With ωB97X-D3(BJ), we obtain for gaseous SnF2I (name: difluoroiodotin) a Hirshfeld charge q(Sn) of 0.60 e, a partial charge per F atom (Hirshfeld) of -0.29 e, a Hirshfeld charge q(I) of -0.03 e, a Hirshfeld atomic spin population of tin of 0.56, an integrated spin density on each F atom (Hirshfeld partitioning) of 0.08 and a Hirshfeld atomic spin population of iodine of 0.28. Calculations on the GaN(0001) surface with 3/4 ML NH2 and 1/4 ML NH3 atop Ga, after substitution of F for 1.0 NH2 per nm² (1.05 nm² slab cell) with r2SCAN+rVV10 (remark: the polar slab has an unscreened field) yield a vacuum-referenced VBM of the slab's upper half of -5.48 eV and an E_CBM − E_vac for the slab's top half of -1.97 eV. Calculations on the oxidative attack of H2O2 on the Ga–As bond of the Ga(OH)2(H2O)–AsH2 cluster model of GaAs in water (4 additional explicit water molecules, 1 M etchant, stepwise oxidation, alternative to the lowest pathway found) with r2SCAN-D4/SMD//B3LYP-D4 (remark: this method missed its lab check; the metal has fewer neighbors than in many solids, so may react far more easily than its film; the metal may hold too few waters; ωB97M-V's barriers on metals are below measured ones) yield a Δ‡G at 25 °C (greatest increase from the reactants or any preceding local minimum) of 63.9 kJ mol⁻¹. Calculations on the reactant complex (RC) for the insertion reaction SiH(CH3)3 + SiH2 → CH3Si(CH3)2SiH3 in the gas phase (multiplicity: singlet) with ωB97X-D3(BJ) yield an entropy relative to the separated reactants at 298 K and 1 bar of -133.1 J/(mol K) and a net Hirshfeld charge on the first reactant moiety of 0.18 e. With HSE06 on r2SCAN geometries, we obtain for an O atom (bonded to 2 In and 1 Ga; 3.61 Å from the defect) at interstitial H (charge +1; as a hydroxyl; nearest metals In at 2.6 Å, In at 2.8 Å, Ga at 2.8 Å, In at 2.9 Å and Ga at 3.1 Å) in amorphous In-Ga-Zn oxide (In:Ga:Zn = 2:1:1) (remark: such values missed their lab check; a learned potential made the glass) an oxygen-17 quadrupolar coupling C_Q of 4.78 MHz. With DFT (r2SCAN), we obtain for an In atom (neighbours O at 2.11, 2.12, 2.14, 2.23, 2.29 and 2.32 Å; nearest metal Ga at 3.07 Å; 5.43 Å from the defect) at an O vacancy (charge +1; the missing O was bonded to 3 In; nearest metals In at 2.1 Å, In at 2.3 Å, In at 2.4 Å, Ga at 3.6 Å and Zn at 3.7 Å) in low-density amorphous InGaZnO4 (5.53 g/cm³) (remark: a learned potential made the glass; this form is never the stable one in HSE06) a N_s↑ − N_s↓ in the atom's PAW sphere of 0.004 electrons, a spin-up minus spin-down p occupancy of the atom's PAW sphere of 0.001 electrons and a d spin density integrated over the atom's PAW sphere of 0.001 electrons. With rev-vdW-DF2//r2SCAN+rVV10, we obtain for SiH3(NiPr2) adsorbed on hydroxylated rutile SnO2(110), with 4.7 terminal OH and 4.7 bridging OH per nm² (coverage 0.78 per nm², reacted: split into SiC6H16N (on O) and H (on O), 1 Si-H bond opened) (remark: not checked against measurements; electrons probably enter the slab's conduction band, so it's sensitive to the cell and method; depends on the slab's thickness; other products may be lower) a reactive chemisorption energy, gas-phase reference (negative = exothermic) of -1.64 eV. With r2SCAN on r2SCAN+rVV10 geometries, we obtain for a surface O atom (bonded to Si, and to Mo of the adsorbate; 0.3 Å below the adsorbate-free surface's top heavy atom) beside the adsorbed product of the step O-MoCl4* + AlMe3 → O-MoMeCl3* + AlMe2Cl (earlier: MoCl5 binds at O-H and loses Cl as HCl) on α-cristobalite SiO2(101) slab with single (Q3) silanols at a coverage of 4.9 nm⁻² (surface concentration Γ = 0.61 nm⁻²) (remark: the product may have lower forms) an initial-state Bader charge of O (no core hole) of -1.25 e and a Q_Bader of O (final state, incl. core-hole charge) of -0.78 e. With DFT (r2SCAN), we obtain for an O atom (bonded to 4 In; 2.82 Å from the defect) at an O vacancy (charge 0; the missing O was bonded to 4 In; nearest metals In at 1.6 Å, In at 2.1 Å, In at 2.1 Å and In at 2.7 Å) in amorphous form of In2O3 (remark: such values missed their lab check; a learned potential made the glass; it may ionize in a larger cell) an oxygen-17 quadrupolar coupling C_Q of -2.46 MHz and a quadrupolar asymmetry parameter η_Q of 0.38. With CCSD(T)//ωB97X-D3(BJ), we obtain for the gas-phase ion-pair formation e⁻ + In(OiPr) → In⁺ + OiPr⁻ + e⁻ (remark: not checked against measurements) a minimum energy thermochemically required for the reaction at 0 K of 7.50 eV. Calculations on a Mo monomer on a pseudomorphic Ag monolayer supported on Mo(110) with transition-state theory on r2SCAN+rVV10 (remark: not checked against measurements; the clean slab's structure differs between functionals; the added element's arrangement is assumed) yield a single-path hopping rate in the most favourable direction at 25 °C of 1.1e+09 s⁻¹, a single-path hopping rate in the most favourable direction at 100 °C of 4.7e+09 s⁻¹, a single-path hopping rate in the most favourable direction at 250 °C of 2.5e+10 s⁻¹ and a single-path hopping rate in the most favourable direction at 400 °C of 6.5e+10 s⁻¹. With ωB97X-D3(BJ), we obtain for the homogeneous gas reaction MoOCl3 + CH3 → MoOCl2 + CH3Cl (abstraction route) a ΔS‡(298 K, 1 bar) from separated reactants on the triplet surface of -135.4 J/(mol K) and a zero-point energy contribution to the activation enthalpy relative to the separated reactants on the triplet pathway of 10.3 kJ mol⁻¹. With DFT (r2SCAN), we obtain for Ag on Os's site at the I2 stacking fault on (0001) in Os (P63/mmc) (remark: not checked against measurements; the reference site may not be converged) an E_seg at the site nearest the fault plane, negative for binding of -0.794 eV. Calculations on the reaction [C4H10N]* + HfCl4 → Cl* + [C4H10N]HfCl3 at a full inhibitor layer of butylamine (bound by BuNH2 + OH* → C4H10N* + H2O; 4.2 per nm²) on amorphous HfO2 surface bearing 6.7 OH groups per nm² (10 Pa gas pressure, 1.19 nm² cell) with transition-state theory on optB88-vdW//r2SCAN+rVV10 (remark: not checked against measurements; one patch of a glass that a learned potential made; with estimated vibrations) yield a decadic logarithm of the rate coefficient in s⁻¹ for reaction out of the adsorbed state at 250 °C of 6.2. With ωB97M-V//ωB97X-D3(BJ), we obtain for the gas-phase reaction SiCl3(CH2CH2CH3) + Si(NH2)(OSiH3)3 → Si(OSiH3)3(NHSiCl2(CH2CH2CH3)) + HCl (second reactant: a molecular model of an amino group on oxide; surface modeled: silicon oxynitride) (remark: not checked against measurements) a ΔH‡(298 K) relative to separated reactants on the singlet surface of 40.6 kJ mol⁻¹. With hybrid DFT (HSE06), we obtain for a Si vacancy (V_Si) near the interface of a coherent Si0.5Ge0.5 film on Si(001) (2.0 Å into the Si from interface 1, at a site bonded to 4 Si) (remark: one site in one model; one charge is only metastable; a nearby site is lower; a lower state of another sort isn't counted; this method missed its lab check) an E_t − E_v (+1/0), Si of 0.22 eV and a (+1/0) charge transition level below the CBM of Si of 0.91 eV.